Cu3 Ga1 La3 (Cmcm, no. 63)
functional: r2SCAN
CIE 1976 lightness: 83
a* (CIELAB colour): -3
b*: 7
C*ab: 8

Mg1 Ru4 Sn6 (I-42m, no. 121)
functional: r2SCAN
principal EFG component Vzz at the Mg site: 1.42 ×10²¹ V/m²
Mg-site field-gradient asymmetry parameter: 0.00
absolute value of eQV_zz/h at the magnesium nucleus: 6.84 MHz
Mg NQR frequency ν_NQR (highest line): 2.05 MHz
principal EFG component Vzz at the Ru site: 8.04 ×10²¹ V/m²
Ru-site field-gradient asymmetry parameter: 0.64